| formula | symmetry | case | theory | remark | result |
|---|---|---|---|---|---|
| aqueous-phase peroxyacetic acid oxidation of the Ge-H bond in a Ge(SiH3)2(OH)-H cluster representing SiGe | - | microsolvated by 3 additional waters, 1 mol/L etchant, concerted oxidation | ωB97M-V/SMD//B3LYP-D4 | this method missed its lab check; probably too high, as this functional overestimates saddles with a long O-O bond | ΔG‡ vs separated reactants (Ge–O and H–O formation, Ge–H and O–O cleavage, transfer of 2 H, 25 °C) 126.6 kJ/mol |
| methylated amorphous SiO2 with 2.8 Si-CH3/nm² and 1.4 OH/nm² (model of SiOCH) | - | reaction O-[C3H9Si]* + TiBr4 → O-TiBr3* + [C3H9Si]Br at a full inhibitor layer of (dimethylamino)trimethylsilane (bound by SiMe3(NMe2) + H* → SiC3H9* + C2H7N; 0.7 per nm²), surface cell area 1.45 nm² | r²SCAN+rVV10 | not checked against measurements; one patch of a glass that a learned potential made; the slab may have a lower form | apparent activation energy relative to the separated reactants 1.39 eV; E_a from the adsorbed state 1.89 eV; reaction energy to the adsorbed products, relative to the separated reactants -0.21 eV; ΔE, separated reactants → separated products 0.03 eV |
| the gas-phase dissociative ionization e⁻ + TaClBr4 → TaClBr3⁺ + Br + 2 e⁻ | - | - | ωB97M-V//ωB97X-D3(BJ) | not checked against measurements | 0 K thermochemical threshold energy 9.76 eV |
| gaseous [MnCl2]2 | - | - | r²SCAN-D4//PBE0-D3(BJ) | a ground state's spin is unsure | energy of the undecet relative to the singlet 8.8 kJ/mol |
| In_Al at the 180° domain wall parallel to (10-10) in hexagonal wurtzite AlN | - | IDB*-type inversion domain wall (zigzag), defect in the 0 charge state, areal defect density 1/93 Å⁻², flat-wall migration | PBEsol on r²SCAN+rVV10 geometries | not checked against measurements | E_b (wall step through the defect, easier direction) 3.070 eV; E_a for the wall step through the defect, harder direction 3.149 eV; overall barrier to wall passage through the defect, lower-barrier direction 3.220 eV; overall activation energy for the domain wall to cross the defect, harder direction 3.222 eV; intrinsic domain-wall motion barrier (no defect) for the same wall area 2.868 eV |
| MoO2Cl2 adsorbed on Si0.5Ge0.5(100)-(2×1), with one Cl on each dimer atom | - | coverage 0.82 per nm², intact | r²SCAN+rVV10 | one random arrangement of the alloy; at best metastable, as a reacted form is lower in r2SCAN+rVV10 | shortest nonbonded Mo···Cl distance between adsorbate Mo and surface Cl 3.26 Å; largest change in Mo–O bond distance upon adsorption 0.020 Å; largest change in Mo–Cl bond distance upon adsorption -0.005 Å |
| the gas-phase dissociation Si(SiH3)2 → Si(SiH3) + SiH3 | - | - | ωB97M-V//ωB97X-D3(BJ) | not checked against measurements | energy required to break the bond at T = 0 K 2.74 eV |
| [Si(H3SiO4)(OH)3](aq) | - | tetrahedral, singlet, ligand bound by 1 O, protonated at O ×3; ligand, in any protonation state: silicate | B3LYP-D4/C-PCM with no outer waters | - | maximum harmonic vibrational wavenumber 3816 cm⁻¹ |
| dissociation of adsorbed SiCl2 into adsorbed SiCl and Cl on Ni/Si-terminated NiSi(111) at a preadsorbed Si coverage of 13.0 nm⁻² | - | supercell area of 1.16 nm² | harmonic transition-state theory on r²SCAN+rVV10//rev-vdW-DF2 | the same calculation in rev-vdW-DF2 missed its lab check on clean surfaces' barriers | log10 of the rate constant of the forward reaction in s⁻¹ at 200 °C 5.7; log10 of the rate constant of the forward reaction in s⁻¹ at 300 °C 7.0; log10 of the rate constant of the forward reaction in s⁻¹ at 400 °C 7.9; lg(k_rev/s⁻¹) at 300 °C, site-normalised, unit coverages 4.8; log10 of the fraction of gas-phase collisions with the surface that lead to reaction at 300 °C 0.0 |
| the gas-phase ion-pair formation e⁻ + SiFBrI → SiFBr⁺ + I⁻ + e⁻ | - | - | CCSD(T)//ωB97X-D3(BJ) | not checked against measurements | 0 K thermochemical threshold energy 8.16 eV |
| IGZO | P2/m | Sn–H defect pair (Sn_Ga–H_i), no cation disorder, net spin moment 1 μB in charge state +1 and 0 μB in charge state 0, charge state 0 being a metastable configuration | DFT-HSE06 | one charge is never the lowest (negative U); the pair isn't bound at some charges; one vibration describes it poorly; from an extrapolated curve; such values missed their lab check | Huang–Rhys factor for lattice relaxation after the charge-state change +1 → 0, evaluated in charge state 0 61 |
| reaction Co(acac)3(g) + AlH(CH3)2(g) → CoAl(s) + 11/5 CH2CCHCCH(g) + 6 CO(g) + 48/5 H2(g) | - | acac: acetylacetonate | r²SCAN+rVV10//rev-vdW-DF2 | this method missed its lab check, putting depositions too far uphill | ZPE-uncorrected reaction energy (electronic energies only) 20.45 eV; reaction free energy ΔG(T = 200 °C, p_i = 1 bar for each gas) 7.20 eV; reaction free energy ΔG(T = 300 °C, p_i = 1 bar for each gas) 4.95 eV; reaction free energy ΔG(T = 400 °C, p_i = 1 bar for each gas) 2.69 eV |
| ruthenium aluminide | Pm-3m | Zn diffusion by exchange with a vacancy, Ru sublattice, paired with V_Ru, rich limits at the elemental references or the onset of spontaneous vacancy formation, other compounds not considered | RPBE on r²SCAN geometries | the same calculation in r2SCAN missed its lab check; an upper bound; diffusion in real samples may be far faster | diffusion activation energy at the equilibrium vacancy concentration under Ru-rich conditions 3.63 eV; diffusion activation energy at the equilibrium vacancy concentration under Al-rich conditions 2.36 eV |
| reaction of [TaO(OH)3(H2O)2] with C5H8O2 in water to give [Ta(C5H7O2)(OH)4] and 2 H2O | - | ligand, in any protonation state: acetylacetonate | r²SCAN-D4/SMD//B3LYP-D4 with no outer waters | not checked against measurements, and ωB97M-V/SMD's mean absolute error on binding constants is 8.1 log units | common logarithm of the reaction equilibrium constant at 25 °C 10.5 |
| protonolysis reaction TaCl5 + CH3CH(CH3)OH → Ta(CH3CH(CH3)O)Cl4 + HCl in the gas phase | - | - | ωB97M-V//ωB97X-D3(BJ) | this method missed its lab check on activation energies | ΔH‡ (298 K, singlet path, vs. separated reactants) -20.6 kJ/mol |
| single Al adatom at a close-packed step on vicinal Mo(110) | - | - | r²SCAN+rVV10 | the slab's magnetism may be an artefact | E(step foot) − E(terrace) -0.849 eV |
| cubic indium oxide | - | Cd incorporated on the In sublattice (Cd_In), lowest-energy structure taken separately for each charge | DFT-HSE06 | not checked against measurements | defect relaxation volume for q = 0 2.7 Å^3 |
| F_O defect in a-In-Ga-Zn-O with a cation ratio of In:Ga:Zn = 1:3:6 | - | O site, originally CN = 3 with r(O–Ga) = 1.82, 1.90 Å and r(O–Zn) = 2.02 Å | DD-PBE0 | a learned potential made the glass; not checked against measurements; one site in one model; a lower form of another sort isn't counted | (+1/-1) CTL below the CBM -0.10 eV |
| CH2CHI adsorbate on Ir(111) | - | - | detailed balance with unit sticking on optB88-vdW//rev-vdW-DF2 | the same calculation in rev-vdW-DF2 missed its lab check on binding energies; some starts fell apart, so it may be short-lived | log10(k_d/s⁻¹) for desorption at 200 °C -0.7; log10(k_d/s⁻¹) for desorption at 300 °C 2.5; log10(k_d/s⁻¹) for desorption at 400 °C 4.7 |
| first transition state in the aqueous cleavage of the Si-N bond of Si(NHSiH3)(NH2)2-NH2 (a cluster model of silicon nitride) by water | - | 3 further explicit waters, in pure water, associative path; at this point: Si-O forms | ωB97M-V/SMD//B3LYP-D4 | - | Si-N Wiberg bond order (bond to the leaving group) 0.86; IAO-derived charge of the silicon center 1.74 e; intrinsic atomic orbital (IAO) charge of the departing nitrogen -1.03 e; bond order (Wiberg) of the nascent Si–O bond 0.15 |
| gas-phase reaction In(OH)3 → In(OH)2 + OH | - | - | PBE0-D3(BJ) | not checked against measurements | bond dissociation energy at 298 K (as an enthalpy) 329.1 kJ/mol; entropy change of the reaction at 298 K and 1 bar 154 J/(mol K) |
| gaseous GaMe2(NC4H8) | - | NC4H8: pyrrolidino | PBE0-D3(BJ) | - | d_Ga-C (central atom-ligand bond) 1.955 Å; d_Ga-N (central atom-ligand bond) 1.820 Å; q(Ga) of the central atom, IAO 0.90 e; central-atom Ga charge from Bader charge analysis 1.40 e |
| short-circuited Ir(001)/KNbO3(001)/Ir(001) capacitor with a tetragonal P4mm film | - | 17 cation planes thick, ending in KO, fcc Ir strained to fit the film, abrupt single-domain model | r²SCAN+rVV10 | not checked against measurements | lower principal misfit strain in the electrode fitted to the film (+ tensile, − compressive) 3.2 %; maximum principal strain of the electrode matched to the film (tensile positive) 3.2 % |
| vacuum-separated HfO2 (010) slab containing 6 cation planes and constructed from the non-centrosymmetric orthorhombic structure (space group Pca2_1) | - | top and bottom surfaces each with 1 adsorbed HCl per 26 Å² cell, polar direction c | PBEsol on r²SCAN+rVV10 geometries | not checked against measurements; sensitive to the arrangement of H | absolute electrostatic potential energy difference between the vacuum regions on either side of the slab 0.00 eV |
| polar Pca2₁ phase of Hf0.5Zr0.5O2 with 6.25 cat.% Ti | - | one Hf15Zr15Ti2O64 quasi-random supercell as a single-domain (001) film, equibiaxial strain of -3%, Voigt axes set with 1 on the long axis and 3 on the polarization vector counted from the fluorite structure | DFT-r2SCAN | not checked against measurements; functionals disagree widely | e33 -0.26 C/m² |
| CCHCCHC adsorbate on Ru(10-11) | - | - | rev-vdW-DF2 | - | minimum bond length from adsorbed-species carbon to surface ruthenium 2.04 Å; longest C-C bond length in the adsorbate 1.48 Å; length of the C–H bond in the adsorbed state 1.10 Å |
| YRu4Sn6 intermetallic | I-42m | after r2SCAN structural relaxation | DFT-HSE06 | - | ballistic conductance per unit area across the (001) plane 0.185 ×10¹⁵ S/m²; ballistic conductance per unit area across the (100) plane 0.181 ×10¹⁵ S/m²; ballistic conductance per unit area across the (110) plane 0.175 ×10¹⁵ S/m²; ballistic conductance per unit area across the (101) plane 0.185 ×10¹⁵ S/m²; ballistic conductance per unit area across the (111) plane 0.183 ×10¹⁵ S/m² |
| amorphous In-Zn-O with In:Zn = 1:1 | - | Zn atom (bonded to 3 O; to 4 O without the defect; 2.72 Å from the defect) at interstitial H (charge -1; as a hydroxyl; nearest metals In at 2.6 Å, In at 2.6 Å, Zn at 2.7 Å, In at 2.7 Å and Zn at 2.7 Å) | HSE06 on r²SCAN geometries | such values missed their lab check; a learned potential made the glass; the structure isn't a minimum in HSE06; it may ionize in a larger cell; metals trap two of the electrons, and in HSE06 such forms are almost never as stable as charge +1; includes a lasting rearrangement of the glass | C_Q(⁶⁷Zn) 50.8 MHz |
| ZB gallium arsenide | - | Y incorporated on the Ga sublattice (Y_Ga), charge 0, atom: As with 3 Ga at 2.43 Å and 1 Y at 2.72 Å, 2.7 Å from the defect | PBEsol ΔSCF on r²SCAN geometries | such values missed their lab check; one k-point can split like atoms by about 0.3 eV | binding-energy shift of the As 3d photoemission peak from its position in the defect-free material -0.39 eV |
| the reaction CF2* → CF* + F* on Rh(111) | - | - | r²SCAN+rVV10//rev-vdW-DF2 | not checked against measurements; the slab's lower magnetic state isn't used | ΔE of reaction with adsorbates at infinite separation -0.83 eV |
| YCu4Al8 intermetallic | I4/mmm | after r2SCAN structural relaxation | HSE06 + Boltzmann transport with a constant relaxation time | the same calculation in r2SCAN missed its lab check on Hall coefficients for a constant mean free path; a component's sign depends on the scattering that is assumed | ordinary low-field Hall coefficient R_H for B ∥ a at 295 K (negative for electrons) 5.52 ×10⁻¹⁰ m³/C; ordinary Hall resistivity per unit field ρ_H/B at 295 K for weak B along c (negative for electron-like conduction) 0.806 ×10⁻¹⁰ m³/C; orientation-averaged normal Hall coefficient at 295 K (low field, negative for n-type conduction) 3.95 ×10⁻¹⁰ m³/C |
| amorphous In-Ga-Zn oxide (In:Ga:Zn = 1:1:4) | - | O atom (bonded to 1 Ga and 2 Zn at 1.82 to 1.98 Å), defect-free, quenched sample 1 | LAK on r²SCAN geometries | such values missed their lab check; a learned potential made the glass; the sign means little, as η is near 1 | C_Q(¹⁷O) 4.44 MHz |